DFT results

According to PBE0-D3(BJ)//ωB97X-D3(BJ), gaseous RhHCl2 (name: dichlorohydridorhodium) (remark: a ground state's spin is unsure) has a singlet–triplet electronic energy gap (E_S − E_T) of 0.19 eV. At the ωB97M-V//ωB97X-D3(BJ) level, gaseous Te(vinyl)⁺ (triplet, cation of: vinyltellurium) (remark: the singlet is spin-contaminated, so the true gap is probably about twice this) shows a singlet–triplet electronic energy gap (E_S − E_T) of 0.28 eV. According to PBE0-D3(BJ)//ωB97X-D3(BJ), gaseous Se2 (name: diselenium) (remark: the singlet is spin-contaminated, so the true gap is probably about twice this) has a singlet–triplet electronic energy gap (E_S − E_T) of 0.23 eV. According to ωB97M-V//ωB97X-D3(BJ), gaseous TaI2⁻ (triplet, anion of: tantalum diiodide) (remark: the singlet is spin-contaminated, so the true gap is probably about twice this; a ground state's spin is unsure) has a singlet–triplet electronic energy gap (E_S − E_T) of 0.32 eV. At the B2GP-PLYP-D3(BJ)//ωB97X-D3(BJ) level, gaseous OsI3⁺ (triplet, cation of: osmium triiodide) (remark: the singlet is spin-contaminated, so the true gap is probably about twice this) shows a singlet–triplet electronic energy gap (E_S − E_T) of 0.28 eV. According to r²SCAN-D4//ωB97X-D3(BJ), gaseous Nb(NtBu)H (name: (tert-butylimido)hydridoniobium) (remark: the singlet is spin-contaminated, so the true gap is probably about twice this) has a singlet–triplet electronic energy gap (E_S − E_T) of 0.21 eV. At the r²SCAN-D4//ωB97X-D3(BJ) level, gaseous TaI2⁺ (triplet, cation of: tantalum diiodide) (remark: the singlet is spin-contaminated, so the true gap is probably about twice this) shows a singlet–triplet electronic energy gap (E_S − E_T) of 0.20 eV. At the PBE0-D3(BJ)//ωB97X-D3(BJ) level, gaseous SMe⁺ (triplet, cation of: methanethiyl radical) (remark: the singlet is spin-contaminated, so the true gap is probably about twice this) shows a singlet–triplet electronic energy gap (E_S − E_T) of 0.38 eV.